Simulation summary

solid Y(C5H4SiMe3)3 (C5H4SiMe3 has SMILES C[Si](C)(C)c1cc[cH-]c1), molecular crystal, space group Pbca, 8 formula units per primitive cell; r2SCAN+rVV10//rev-vdW-DF2 (remark: the same calculation in rev-vdW-DF2 missed its lab check on differences between like compounds); static energy of sublimation ΔE_sub, phonons and molecular vibrations excluded: 154.6 kJ mol⁻¹; enthalpy of sublimation at 298 K, estimated as the static sublimation energy minus 2RT: 149.6 kJ mol⁻¹
solid C12H28GeN2O2Se (SMILES CC1(C)C[N+](C)(C)[Ge-]2([Se-])([O]1)[O]C(C)(C)C[N+]2(C)C), molecular solid, P21/c, 4 f.u. per primitive cell; r2SCAN-D4//rev-vdW-DF2 (remark: the same calculation in rev-vdW-DF2 missed its lab check on differences between like compounds); static energy of sublimation ΔE_sub, phonons and molecular vibrations excluded: 108.1 kJ mol⁻¹; enthalpy of sublimation at 298 K, estimated as the static sublimation energy minus 2RT: 103.2 kJ mol⁻¹; D4 vdW part of the vibrationless sublimation energy: 65.4 kJ mol⁻¹
solid Li(C12H25Si2)(tmeda) (C12H25Si2 has SMILES C[Si](C)(C)C1=C[C-]([Si](C)(C)C)CCC1), molecular crystal, space group Pna21, 4 formula units per primitive cell, an ordered model of a disordered crystal; r2SCAN+rVV10//rev-vdW-DF2 (remark: the same calculation in rev-vdW-DF2 missed its lab check on differences between like compounds); static energy of sublimation ΔE_sub, phonons and molecular vibrations excluded: 128.0 kJ mol⁻¹; enthalpy of sublimation at 298 K, estimated as the static sublimation energy minus 2RT: 123.0 kJ mol⁻¹
solid Pb(C14H23)2 (C14H23 has SMILES CC(C)c1cc(C(C)C)c(C(C)C)[cH-]1), 1 formula unit per primitive cell of the P-1 molecular crystal; PBE0-D4//rev-vdW-DF2 (remark: the same calculation in rev-vdW-DF2 missed its lab check on differences between like compounds); static energy of sublimation ΔE_sub, phonons and molecular vibrations excluded: 127.6 kJ mol⁻¹; solid-to-gas enthalpy change at 298 K: 124.2 kJ mol⁻¹; D4 vdW part of the vibrationless sublimation energy: 153.0 kJ mol⁻¹